1. (010)-oriented BaV2O6 surface (C2/m), 5.6 Å thin film: DFT-PBEsol E_surf 0.19 J m-2
2. Ti3Cu4 (I4/mmm), point defect Mg_Ti (10-fold site), substitution level 1/15: DFT-r2SCAN substitution energy E_sub 0.40 eV